non-crystalline Si3N4 with 4.3 surface NH2 and 4.3 surface NH per square nanometer, reaction N-H* + HfCpCl3 → N-Hf(C5H5)Cl2* + HCl (HfCpCl3 = trichloro(cyclopentadienyl)hafnium), 10 Pa gas pressure, 1.16 nm² cell by transition-state theory on r2SCAN+rVV10 (remark: this method missed its lab check on sticking probabilities; its edge-sharing tetrahedra may be unusually reactive; one patch of a glass that a learned potential made; the adsorbed by-product has given its proton to another atom; the slab has a lower form) => log10(net TOF / s⁻¹) at 150 °C, without competing reactions 2.8, log10(net TOF / s⁻¹) at 250 °C, without competing reactions 2.4, log10(net TOF / s⁻¹) at 350 °C, without competing reactions 1.5, log10(net TOF / s⁻¹) at 450 °C, without competing reactions 0.9
amorphous Al2O3 with 7.2 OH per nm², carrying the product of MoCl5 → MoCl4* + Cl* (with one of the surface's O pulled off it and onto the Mo in the product's settled form, so that the unit has no bond to the surface), reaction MoOCl4* + H2 → MoHOCl3* + HCl, 10 Pa gas pressure, 1.11 nm² cell by transition-state theory on optB88-vdW//r2SCAN+rVV10 (remark: not checked against measurements; one patch of a glass that a learned potential made; the precursor's own reaction is doubtful; the slab has a lower form) => log10(net TOF / s⁻¹) at 150 °C, without competing reactions -10.8, log10(net TOF / s⁻¹) at 250 °C, without competing reactions -7.7, log10(net TOF / s⁻¹) at 350 °C, without competing reactions -5.8, log10(net TOF / s⁻¹) at 450 °C, without competing reactions -4.5
non-crystalline SiO2 with 4.1 surface OH groups per square nanometer, reaction WF6 → WF5* + F* at a full inhibitor layer of bis(dimethylamino)dimethylsilane (bound by SiMe2(NMe2)2 + H* → SiC4H12N* + C2H7N; 2.1 per nm²), less one molecule per cell,, 10 Pa gas pressure, 1.45 nm² cell by transition-state theory on optB88-vdW//r2SCAN+rVV10 (remark: not checked against measurements; a product has no bond to the surface, and might desorb; one patch of a glass that a learned potential made; the reference layer relaxed to a lower form; the slab has a lower form; with estimated vibrations) => log10(net TOF / s⁻¹) at 250 °C, without competing reactions -13.0, log10(net TOF / s⁻¹) at 400 °C, without competing reactions -10.4, log10(net TOF / s⁻¹) at 550 °C, without competing reactions -8.7
bare Ru(0001), reaction CoCp2 → Co(C5H5)* + C5H5* (CoCp2 = bis(cyclopentadienyl)cobalt), 1.01 nm² cell, gas at 10 Pa by transition-state theory on r2SCAN+rVV10 (remark: this method missed its lab check on sticking probabilities; a higher saddle may lie on the way; an unconfirmed saddle; crowded by its periodic images; with estimated vibrations) => log10(net TOF / s⁻¹) at 150 °C, without competing reactions 4.3, log10(net TOF / s⁻¹) at 250 °C, without competing reactions 4.2, log10(net TOF / s⁻¹) at 350 °C, without competing reactions 4.2, log10(net TOF / s⁻¹) at 450 °C, without competing reactions 4.2
bare tungsten(110), reaction Hf(NMe2)4 → Hf(NMe2)3* + NMe2* (Hf(NMe2)4 = tetrakis(dimethylamido)hafnium) at a full inhibitor layer of HCOOH (bound by HCOOH → CHO2* + ½ H2; 7.4 per nm²), 10 Pa gas pressure, 1.48 nm² cell by transition-state theory on r2SCAN+rVV10 (remark: not checked against measurements; from a constrained structure, not a true saddle; the final products' energy is unknown; the inhibitors move aside, over an unknown barrier; with estimated vibrations) => log10(net TOF / s⁻¹) at 150 °C, without competing reactions -37.0, log10(net TOF / s⁻¹) at 250 °C, without competing reactions -31.3, log10(net TOF / s⁻¹) at 350 °C, without competing reactions -27.4
non-crystalline HfO2 with 6.7 surface OH groups per square nanometer, reaction [C6H5N]H* + Hf(NMe2)4 → [C6H5N]Hf(NMe2)3* + HNMe2 (Hf(NMe2)4 = tetrakis(dimethylamido)hafnium) at a full inhibitor layer of aniline (bound by aniline + OH* → C6H6N* + H2O; 4.2 per nm²), less one molecule per cell,, 10 Pa gas pressure, 1.19 nm² cell by transition-state theory on optB88-vdW//r2SCAN+rVV10 (remark: not checked against measurements; one patch of a glass that a learned potential made; with estimated vibrations) => log10(net TOF / s⁻¹) at 150 °C, without competing reactions -7.8, log10(net TOF / s⁻¹) at 250 °C, without competing reactions -7.4, log10(net TOF / s⁻¹) at 350 °C, without competing reactions -7.2